Computed values

According to LAK on r2SCAN geometries, an O atom (bonded to 4 Zn at 1.98 to 2.02 Å) in amorphous indium-zinc oxide (1:3 In:Zn) (defect-free, melt-quenched sample 1) (remark: such values missed their lab check; a learned potential made the glass) has a ¹⁷O quadrupolar coupling constant C_Q of -2.26 MHz. According to PBEsol on rescaled r2SCAN geometries, hydrogen trapped by the tantalum vacancy in tantalum hemicarbide (P-3m1) (remark: not checked against measurements) has a log10 of the vacancy concentration per host atom required to trap 50% of the H at 100 °C of -9.6, a log10 of the vacancy concentration per host atom required to trap 50% of the H at 400 °C of -5.3 and a log10 of the vacancy concentration per host atom required to trap 50% of the H at 800 °C of -3.3. According to PBEsol + dilute-defect thermodynamics, osmium monosilicide (Pm-3m) (Os-rich by 0.2 at.%) (remark: the same calculation in r2SCAN missed its lab check on diffusion in compounds) has an apparent activation energy for diffusion by the Os vacancy mechanism at 300 °C, including vacancy formation and migration of 6.96 eV, an apparent activation energy for diffusion by the Si vacancy mechanism at 300 °C, including vacancy formation and migration of 2.12 eV, an apparent diffusion activation energy at 300 °C, Os antisite–vacancy complex mechanism, formation plus migration of 2.97 eV, an apparent diffusion activation energy at 300 °C, Si antisite–vacancy complex mechanism, formation plus migration of 10.48 eV and an effective activation energy for diffusion via the Si interstitial at 300 °C (formation + migration) of 7.96 eV. According to ωB97M-V//ωB97X-D3(BJ), gaseous GeCpMe2 (name: (cyclopentadienyl)dimethylgermanium) (remark: not checked against measurements) has an adiabatic EA (anion rearranges during geometry optimization) of 1.77 eV. According to PBEsol + Landauer transport, the fcc Rh(001) / 6.9 N atoms per nm² / fcc Rh(001) junction (listed from the bottom up, close-packed rows parallel) (remark: the same calculation in r2SCAN missed its lab check on sharp joins of pure metals; an idealized interface) has a specific resistance of 0.495 fΩ m², a mean probability of electron backscattering at the interface of 53.8 % and a conductance per area from the Landauer formula of 1.087 ×10¹⁵ S/m². According to r2SCAN+rVV10, a shorted parallel-plate capacitor made of (0001)-oriented WZ Al0.67Sc0.33N and (111)-oriented, titanium-terminated TiN electrodes (8 cation planes thick, ordered alloy with zigzag chains of the rarer cation, rock-salt TiN strained to fit the film, single domain, with 1/3 N added for each outermost cation at its top interface, polarized toward the top interface, at the interface that the polarization points away from) (remark: not checked against measurements; the electrode is strained by up to 5.6%) has a number of contacts per unit area between film N and electrode Ti atoms of 25.3 per nm², a min. contact length (film N to electrode Ti) of 2.22 Å, a ⟨d⟩ of N(film)–Ti(electrode) contacts of 2.30 Å, a number of contacts per unit area between film Al and electrode Ti atoms of 14.5 per nm², a min. contact length (film Al to electrode Ti) of 2.63 Å and a ⟨d⟩ of Al(film)–Ti(electrode) contacts of 2.87 Å. At the r2SCAN+rVV10 level, the reaction H(g) → H(surface) on bare Cu(111) following hydrogen adsorption, 1.5 × 10¹⁴ cm⁻² H added (0.66 nm² surface cell) (remark: this method missed its lab check) shows an integral reaction energy at this coverage, averaged from zero coverage of -2.70 eV. At the r2SCAN+rVV10 level, polar orthorhombic (Pca21) Hf0.5Zr0.5O2 with La on 6.25% of the cation sites and compensating vacancies on 1.56% of the O sites ((111) film at +1% biaxial strain, one quasi-random Hf15Zr15La2O63 cell) shows a ⟨Z*⟩ of La of 4.29 e, a ⟨Z*⟩ of Hf of 5.23 e, a ⟨Z*⟩ of Zr of 5.29 e and a ⟨Z*⟩ of O of -2.64 e. According to harmonic transition-state theory on rev-vdW-DF2, the formation of AlF* and CH3CH(CH2)CH3* from Al(CH3CH(CH2)CH3)F* on the RuAl(100) surface terminated by aluminum (remark: this method missed its lab check on barriers) has a decadic logarithm of the forward rate coefficient in s⁻¹ at 200 °C of 5.0, a decadic logarithm of the forward rate coefficient in s⁻¹ at 300 °C of 6.4, a decadic logarithm of the forward rate coefficient in s⁻¹ at 400 °C of 7.3 and a log10 of the reverse rate constant in s⁻¹ at 300 °C, per site at unit coverages of 8.4. According to r2SCAN, a metal with a share of the trapped electrons at interstitial H (charge -1; with two electrons trapped on metals) in a-InGaZnO4 at a low density of 5.53 g/cm³ (remark: such values missed their lab check, which had only other elements; a learned potential made the glass; some sites may ionize in a larger cell; some sites aren't minima in HSE06; most sites include a lasting rearrangement of the glass; most sites are probably less stable than at charge +1) has a ¹¹⁵In C_Q magnitude (mean of 38 In sites) of 267 MHz, a ¹¹⁵In C_Q magnitude (min. of 38 In sites) of 110 MHz, an unsigned quadrupolar coupling C_Q of the ¹¹⁵In nucleus, greatest value among 38 sites where the species is In of 572 MHz, a variability (1 SD) in the magnitude of the ¹¹⁵In QCC (C_Q) across 38 In-occupied sites of 99 MHz, a ¹¹⁵In NMR quadrupolar coupling magnitude abs(C_Q), averaged over the 10 sites with 3 In–O bonds each of 307 MHz and a ¹¹⁵In NMR quadrupolar coupling magnitude abs(C_Q), averaged over the 22 sites with 4 In–O bonds each of 250 MHz. At the HSE06-D3(BJ)//r2SCAN+rVV10 level, the etch step (*N)2(*NH)SiF + HCOOH(g) → (*N)2SiF(OCHO)···*NH2 (HCOOH adding across the Si-N back bond (to *NH)) on beta-Si3N4 (0001) surface bearing 6.0 NH2 and 6.0 NH per nm² (1.50 nm² surface cell) (remark: not checked against measurements) shows an E_ads of the reactant prior to reaction (more negative = stronger binding) of -0.66 eV, an energy of the product relative to the separated reactants of 0.50 eV and a ΔE_rxn (separated reactants → product, most favourable site found) of 0.45 eV. At the r2SCAN+rVV10//rev-vdW-DF2 level, BH2Cl_ads on tungsten (110) (remark: the same calculation in rev-vdW-DF2 missed its lab check) shows an E_ads (negative if bound) of -3.21 eV and a formation energy E_f with respect to gaseous BH3, HCl and H2 of -4.15 eV.